Sr2TlIO6 (R3)
functional: MACE-MPA-0 (machine-learned potential)
Voigt–Reuss–Hill shear modulus: 24.20 GPa
Young's modulus (Voigt–Reuss–Hill average): 65.10 GPa
elastic stiffness c11: 122.8 GPa
elastic stiffness c12: 71.31 GPa
elastic stiffness c13: 50.96 GPa
elastic stiffness c33: 73.33 GPa

SnGeSSe3 (P3m1)
functional: rVV10
Voigt–Reuss–Hill shear modulus: 15.47 GPa
Young's modulus (Voigt–Reuss–Hill average): 40.56 GPa
elastic stiffness c11: 96.02 GPa
elastic stiffness c12: 34.73 GPa
elastic stiffness c13: 22.90 GPa
elastic stiffness c33: 30.11 GPa

RbMgAsBrCl₅ (P1, No. 1)
functional: DFT-PBEsol
Voigt–Reuss–Hill shear modulus: 6.62 GPa
Young's modulus (Voigt–Reuss–Hill average): 17.52 GPa
frequency of the highest optical mode at Γ in the computed cell: 312.4 cm⁻¹
ΔH_mix relative to RbMgAsCl₆ (P312) and RbMgAsBr₆ (P312): -0.443 meV per atom
Poisson's ratio (Voigt–Reuss–Hill average): 0.324
polycrystalline longitudinal elastic wave velocity v_l: 3.059 km s⁻¹

Ca-Ni-Zn compound CaNi₂Zn₂ (I4/mmm, No. 139)
functional: PET-OMat-S (machine-learned potential)
Voigt–Reuss–Hill shear modulus: 26.10 GPa
Young's modulus (Voigt–Reuss–Hill average): 70.68 GPa
elastic stiffness c11: 112.2 GPa
elastic stiffness c12: 47.85 GPa
elastic stiffness c13: 75.03 GPa
elastic stiffness c33: 116.2 GPa

Ga6N2PAs3 (P3m1)
functional: DFT-PBEsol
Voigt–Reuss–Hill shear modulus: 41.38 GPa
Young's modulus (Voigt–Reuss–Hill average): 107.1 GPa
elastic stiffness c11: 135.4 GPa
elastic stiffness c12: 65.87 GPa
elastic stiffness c13: 48.09 GPa
elastic stiffness c33: 189.2 GPa

Na2SrGeCl6 (R3)
functional: DFT-PBEsol
Voigt–Reuss–Hill shear modulus: 9.09 GPa
Young's modulus (Voigt–Reuss–Hill average): 24.37 GPa
elastic stiffness c11: 37.14 GPa
elastic stiffness c12: 21.03 GPa
elastic stiffness c13: 20.33 GPa

CuScSe₂ (copper scandium selenide) (I4̄2d, No. 122)
functional: PET-OMat-S (machine-learned potential)
Voigt–Reuss–Hill shear modulus: 9.58 GPa
Young's modulus (Voigt–Reuss–Hill average): 27.24 GPa
elastic stiffness c11: 65.38 GPa
elastic stiffness c12: 51.58 GPa
elastic stiffness c13: 54.53 GPa
elastic stiffness c33: 72.03 GPa

YScGa2O4Se2 (I4mm)
functional: SevenNet-0 (machine-learned potential)
Voigt–Reuss–Hill shear modulus: 32.38 GPa
Young's modulus (Voigt–Reuss–Hill average): 86.46 GPa
frequency of the highest optical mode at Γ in the computed cell: 569.9 cm⁻¹
ΔH_mix relative to YGaO₂Se (P4mm) and ScGaO₂Se (P4mm): -3.687 meV per atom
Poisson's ratio (Voigt–Reuss–Hill average): 0.335
polycrystalline longitudinal elastic wave velocity v_l: 5.135 km s⁻¹

Na2RuO2Cl4 (I4/mmm)
functional: MACE-MPA-0 (machine-learned potential)
Voigt–Reuss–Hill shear modulus: 9.49 GPa
Young's modulus (Voigt–Reuss–Hill average): 24.59 GPa
elastic stiffness c11: 64.00 GPa
elastic stiffness c12: 15.64 GPa
elastic stiffness c13: 13.06 GPa
elastic stiffness c33: 15.16 GPa

Ge₃Si₄C₇ (R3m, No. 160)
functional: MACE-MPA-0 (machine-learned potential)
Voigt–Reuss–Hill shear modulus: 134.2 GPa
Young's modulus (Voigt–Reuss–Hill average): 326.0 GPa
elastic stiffness c11: 384.1 GPa
elastic stiffness c12: 112.5 GPa
elastic stiffness c13: 66.65 GPa
elastic stiffness c33: 454.9 GPa

Sc4ZnCd3Sn4 (Imm2)
functional: PET-MAD-S 1.6 (machine-learned potential)
Voigt–Reuss–Hill shear modulus: 29.63 GPa
Young's modulus (Voigt–Reuss–Hill average): 78.33 GPa
frequency of the highest optical mode at Γ in the computed cell: 240.0 cm⁻¹
Poisson's ratio (Voigt–Reuss–Hill average): 0.322
polycrystalline longitudinal elastic wave velocity v_l: 4.055 km s⁻¹
shear sound speed (polycrystalline): 2.079 km s⁻¹

Sc-Pd-Hg-Au compound Sc₂Pd₂HgAu (Amm2, No. 38)
functional: PET-MAD-S 1.6 (machine-learned potential)
Voigt–Reuss–Hill shear modulus: 38.81 GPa
Young's modulus (Voigt–Reuss–Hill average): 103.7 GPa
Poisson's ratio (Voigt–Reuss–Hill average): 0.336
polycrystalline longitudinal elastic wave velocity v_l: 3.825 km s⁻¹
shear sound speed (polycrystalline): 1.900 km s⁻¹
Debye characteristic temperature from elastic data: 242.1 K

InAlGaP₃ (indium aluminum gallium phosphide) (Cc, No. 9)
functional: PET-OMAD-S (machine-learned potential)
Voigt–Reuss–Hill shear modulus: 36.96 GPa
Young's modulus (Voigt–Reuss–Hill average): 95.20 GPa
frequency of the highest optical mode at Γ in the computed cell: 425.7 cm⁻¹
ΔH_mix relative to InAl₂P₃ (Cc) and InGa₂P₃ (Cc): 1.770 meV per atom
Poisson's ratio (Voigt–Reuss–Hill average): 0.288
hardness (Vickers, empirical estimate): 5.582 GPa

NbTiMo2 (Imm2)
functional: PET-OMAD-S (machine-learned potential)
Voigt–Reuss–Hill shear modulus: 57.54 GPa
Young's modulus (Voigt–Reuss–Hill average): 156.2 GPa
Poisson's ratio (Voigt–Reuss–Hill average): 0.358
polycrystalline longitudinal elastic wave velocity v_l: 5.465 km s⁻¹
shear sound speed (polycrystalline): 2.572 km s⁻¹
Debye characteristic temperature from elastic data: 342.9 K

AuIn₂SbTe₂ (I4̄m2, No. 119)
functional: PET-OMAD-S (machine-learned potential)
Voigt–Reuss–Hill shear modulus: 11.06 GPa
Young's modulus (Voigt–Reuss–Hill average): 30.72 GPa
elastic stiffness c11: 69.12 GPa
elastic stiffness c12: 27.05 GPa
elastic stiffness c13: 40.62 GPa
elastic stiffness c33: 57.82 GPa

Mn-Co-Sn compound Mn₂CoSn₃ (Cmmm, No. 65)
functional: SevenNet-0 (machine-learned potential)
Voigt–Reuss–Hill shear modulus: 34.68 GPa
Young's modulus (Voigt–Reuss–Hill average): 92.11 GPa
Poisson's ratio (Voigt–Reuss–Hill average): 0.328
polycrystalline longitudinal elastic wave velocity v_l: 4.164 km s⁻¹
shear sound speed (polycrystalline): 2.108 km s⁻¹
Debye characteristic temperature from elastic data: 265.5 K